First-principles data

α-cristobalite SiO2 (space group P41212)
functional: PBE+D3
remark: doubtful: it includes the strain energy of another functional's geometry
formation energy from the elements: -2.74 eV per atom
observed: formation enthalpy = -904.55 kJ/mol (low cristobalite (α), 298 K)

NbSnSe4, sheet
functional: PET-MAD-S 1.6 (machine-learned potential)
formation energy from the elements: -0.63 eV per atom